[HSE06] monoclinic hafnium(IV) oxide (No. 14), barium–sulfur complex (Ba_{Hf}–S_{O}), charge -1, spin 1/2, on the O site with 3 Hf at a mean 2.08 Å, about C1 symmetry, nucleus: Ba with 6 O at 2.36 to 2.61 Å and 1 S at 2.97 Å, part of the defect, 2.97 Å from the atom with the most spin (remark: this charge is never the stable one; the isotropic part lacks core polarization): isotropic ¹³⁷Ba hyperfine coupling a = 54.1 MHz, anisotropic ¹³⁷Ba hyperfine parameter b (A∥ = a + 2b) = 19.3 MHz